| Formula | System | Functional | Remark | Result |
|---|---|---|---|---|
| Cu(001)–fluorite-structured BaF$_2$(111) interface | - | r2SCAN+rVV10 | - | interfacial separation 2.25 Å |
| Ru in place of Ni at the interface of NiSi(010) on Si(001) | 1.69×10¹⁴ per cm² | HSE06 | an idealized interface; the same calculation in r2SCAN failed its lab check | relative energy (Ni site in the 2nd atomic layer of NiSi vs. main interface site) 0.00 eV; energy for Ni-site substitution in the NiSi interior with respect to the main interfacial site 0.34 eV |